According to r²SCAN, the (100) rock-salt HfN surface in Fm-3m, cubic has a WF of 2.11 eV. When HfN (Fm-3m) is measured, the work function is 3.7 eV.